First-principles data

a free-standing (011) film of 5 cation layers cut from polar orthorhombic (Pmn21) HfO2, indexed on a 3.4 × 5.1 × 3.8 Å cell, at -1.5% biaxial strain, bare, faces named by its polarization as cut | r2SCAN+rVV10 (remark: not checked against measurements; the film left that phase as it relaxed, and what it became depends on the search) | mean d(M–O_2c) at the P⁻ surface: 1.97 Å | mean net atomic charge from Bader analysis for oxygen bonded to 2 cations on the face at the negative end of the polarisation: -1.22 e | mean d(M–O_3c) at the P⁻ surface: 2.12 Å | mean net atomic charge from Bader analysis for oxygen bonded to 3 cations on the face at the negative end of the polarisation: -1.33 e | mean d(M–O_4c) at the P⁻ surface: 2.18 Å | mean net atomic charge from Bader analysis for oxygen bonded to 4 cations on the face at the negative end of the polarisation: -1.35 e